Calculated properties

Task: estimate the DFT-r2SCAN result for Ga<sub>4</sub>Ti<sub>2</sub>Lu (I4/mmm, #139).
Answer: elastic shear modulus 65.4 GPa, elastic modulus 163 GPa, Poisson's ratio 0.24, density 7.56 g/cc, incompressibility K 105 GPa and universal elastic anisotropy index 0.36

Q: What does r2SCAN+rVV10 give for PtTeS (P3m1, #156)?
A: The K<sub>0</sub> is 64 GPa.